Simulation summary

Task: estimate the DFT-r2SCAN result for Y3PdO6 [R-3].
Answer: stiffness coefficient c15 1.3 GPa